cubic LuTi7Co8 (Fd-3m, cubic) (distant pair) was studied in r²SCAN, where its D(E) averaged from about 0.4 eV below to about 0.4 eV above EF equals 0.560 states/eV per atom, its spin polarization near the Fermi level equals 58.64 %, its maximum spin magnetic moment on a single atom equals 1.437 Bohr magnetons and its energy change ΔE on forming the pair from isolated defects equals 0.113 eV.
orthorhombic mercury sulfide(100) surface (Pmmn, orthorhombic) (8.4 Å thin film) was studied in r²SCAN, where its average nearest-neighbor distance ⟨dNN⟩ equals 2.492 Å, its height difference between the highest and lowest nuclei in the film equals 6.867 Å and its shortest interatomic contact equals 2.463 Å.
monoclinic iridium monosilicide(010) surface (P2_1/c, monoclinic) (11.4 Å thin film) was studied in GGA-PBEsol, where its D(E) averaged from about 0.2 eV below to about 0.2 eV above EF equals 0.317 states/eV per atom.
Within GGA-PBEsol, hexagonal Co5Al(10-10) surface (P-62m, hexagonal) (3.7 Å thin film) is found to have an average nearest-neighbor distance ⟨dNN⟩ of 2.331 Å, a height difference between the highest and lowest nuclei in the film of 2.340 Å and a shortest interatomic contact of 2.268 Å.
orthorhombic Hf3Mo2Pd(010) surface (Cmmm, orthorhombic) (20.6 Å thin film) was studied in TM (remark: doubtful: it includes the strain energy of another functional's geometry), where its surface energy per unit area equals 2.89 J m⁻².
tetragonal NbFeNiGa (I-4m2, tetragonal) was studied in r2SCAN+rVV10, where its D(E) averaged from about 0.2 eV below to about 0.2 eV above EF equals 0.392 states/eV per atom and its average vF equals 2.048 10⁵ m/s.
Within GGA-PBEsol, a silicon substitutional on gallium (12-fold site) in monoclinic Y7Ga3N2 (P2/m, monoclinic) (1 out of 6) is found to have a ΔE_sub of -0.04 eV.
Within BEEF-vdW, Ni substituting for Zn (site 1 of 3) in Sr2Pt3Zn4In (C222) (1 in 12) is found to have a D(E) averaged from about 0.4 eV below to about 0.4 eV above EF of 0.462 states/eV per atom.
Within GGA-PBEsol, Pt12AlGa3 (P-42m) is found to have a heat of formation of -0.53 eV/atom.
cubic Ti6Al2C (Fm-3m, cubic) was studied in GGA-PBEsol, where its magnetic moment per atom equals 0.21 Bohr magnetons per atom.
Within r²SCAN, a nitrogen substitutional on oxygen (next to 1 Ti) in tetragonal Sr3Ti2O6 (I4/mmm, tetragonal) (N doping level: 3.33%) is found to have a D(E) averaged from about 0.4 eV below to about 0.4 eV above EF of 0.313 states/eV per atom.
The (100) surface of GaAl4P4As (Imm2) (5.8 Å film) was studied in HSE, where its conduction band minimum below the vacuum level equals 4.90 eV.
Within r2SCAN+rVV10, tetragonal NbPd2(110) surface (I4/mmm, tetragonal) (11.8 Å thin film) is found to have an electron work function of 4.80 eV.
Within r²SCAN, triclinic LuGaB2O5N (P1, triclinic) (near configuration) (remark: doubtful) is found to have a calculated largest gap near EF of 2.392 eV.
orthorhombic TaAu5(010) surface (Amm2, orthorhombic) (8.4 Å thin film) was studied in HSE (remark: doubtful: it includes the strain energy of another functional's geometry), where its surface energy per unit area equals 1.15 J m⁻².
A (110) film of MgScRhPd (about 11 Å thick, with Li for the outermost Mg) was studied in GGA-PBEsol, where its D(E) averaged from about 0.2 eV below to about 0.2 eV above EF equals 0.460 states/eV per atom.
Within SevenNet-l3i5+D3(BJ) (machine-learned potential), trigonal In4Se3S (P3m1, trigonal) is found to have a compression modulus of 31 GPa.
Within GGA-PBEsol, rhombohedral holmium oxyfluoride(0001) surface (R-3m, rhombohedral) (6.3 Å thin film) is found to have a magnetic moment per atom of 1.33 Bohr magnetons per atom.
Within GGA-PBEsol, orthorhombic BaAu2SiSe4 (I222, orthorhombic) is found to have a softest optical mode frequency at q = 0 (negative if unstable) of 23.79 1/cm.
The (001) surface of RbO3 (P21/c) (7.4 Å film) was studied in GGA-PBEsol, where its conduction band minimum below the vacuum level equals 3.42 eV.
Within GGA-PBEsol, tetragonal MoIr2Al (P4/mmm, tetragonal) is found to have a softest optical mode frequency at q = 0 (negative if unstable) of 114.0 1/cm.
The (0001) surface of La2Pd6Al (R-3m) (11.6 Å film) was studied in r²SCAN, where its average nearest-neighbor distance ⟨dNN⟩ equals 2.583 Å, its height difference between the highest and lowest nuclei in the film equals 9.298 Å and its shortest interatomic contact equals 2.456 Å.
K2Sn3Te5 (C2/m) was studied in GGA-PBEsol, where its compression modulus equals 20 GPa.
Within HSE, the (110) surface of CaMgGa2 (Fm-3m) (7.3 Å film) is found to have a calculated electronic band gap of 0.00 eV.